PBEsol run on tetragonal HgPb₃Se₄ (P4/mmm) finished: density of states within about 0.2 eV of the Fermi level = 0.170 states/eV per atom
PET-OMat-S (machine-learned potential) run on hexagonal GaCdLa (P6₃/mmc) finished: formation energy = -0.49 eV/atom
HSE06 run on AgCd2InSe4 (Cm) finished: theoretical smallest direct gap = 0.735 eV, hole mass (harmonic mean over directions) = 0.297 m_e
HSEsol+SOC run on TlSe-type In₀.₅Ga₀.₅Se (I4/mcm), (001) plane strained biaxially by +2.4% finished: energy relative to the unstrained cell = 5.350 meV/atom, mean in-plane stress, positive in tension = 1.381 GPa
OFR2 run on rhombohedral CuGeSbSe (R3m), in the unit cell of CuGeAsSe finished: density of states within about 0.2 eV of the Fermi level = 0.095 states/eV per atom
vdW-DF-C09 run on monoclinic Cu₅NiIr (Cm) finished: density of states within about 0.2 eV of the Fermi level = 0.598 states/eV per atom
PBEsol run on orthorhombic InAu₄Sb₃ (Cmmm), (010) plane strained biaxially by +1.5% finished: volume = 23.0 Å³/atom
OFR2 run on trigonal ordered In₀.₅Ga₀.₅As (P3m1), (10-10) plane strained biaxially by +1.6% finished: energy relative to the unstrained cell = 3.985 meV/atom, mean in-plane stress, positive in tension = 1.914 GPa
HSE06 run on chalcopyrite silver aluminum telluride, (100) plane strained biaxially by +1.5% finished: mean electron effective mass = 0.14 m_e
LDA run on tetragonal Zn₂Pt₅Nb (I4/mmm) finished: theoretical band gap = 0.00 eV
HSE06@PBE run on cubic LaAgRb₂Cl₆ (Fm-3m), (110) plane strained biaxially by +1.5% finished: theoretical band gap = 4.82 eV
LDA run on tetragonal carbon diselenide (P4₂/mnm), at 2 gigapascals finished: volume = 22.6 Å³/atom
LDA run on orthorhombic FeLi₄P₂ (Immm) finished: bulk modulus = 18 GPa
GW (G0W0@r²SCAN) run on monoclinic ordered Cd₀.₄Hg₀.₄Zn₀.₂Se₀.₆S₀.₄ (Cm) finished: theoretical smallest direct gap = 0.863 eV
r2SCAN run on trigonal ordered CoAl₀.₅In₀.₅ (P-3m1) finished: formation energy = -0.13 eV/atom
r2SCAN run on orthorhombic ordered Bi₂Se₀.₅Te₂.₅ (Imm2) finished: volume = 33.2 Å³/atom
r²SCAN+rVV10 run on trigonal MoZrSnSe₆ (P3m1) finished: density of states within about 0.2 eV of the Fermi level = 0.226 states/eV per atom
HSE06 run on trigonal Sn₂ScN₃ (P-3m1) finished: volume = 13.1 Å³/atom
r²SCAN+rVV10 run on tetragonal Cu₃TiZr₂ (P4/mmm) finished: net magnetic moment = 0.42 μB/atom
r2SCAN run on triclinic PbCdCs₂O₄ (P-1) finished: density = 7.440 g/cm³, mean distance to the nearest neighbour = 2.430 Å, lattice constant a = 7.062 Å, lattice constant b = 7.876 Å, lattice constant c = 9.331 Å
MS0 run on HfVMoGa4 (I-4m2) finished: theoretical band gap = 0.00 eV
M08-HX run on BeCuGaSe3 (Cc) finished: theoretical band gap = 5.00 eV
PBEsol run on trigonal Al₄In₂As₅P (P3m1) (remark: doubtful) finished: mean electronic relative permittivity = 10.53, long-wavelength refractive index (mean over directions) = 3.245
HSE06 run on rhombohedral Sn₄AuSb (R-3m) finished: formation energy = 0.07 eV/atom